Simulation summary

## tetragonal In₂GaAlAs₄ [I4̄, tetragonal], Sn(Al), 1/4 substitution
PBE+D3(BJ) results
remark: doubtful: the cell isn't fully relaxed
ΔE_sub: 1.4 eV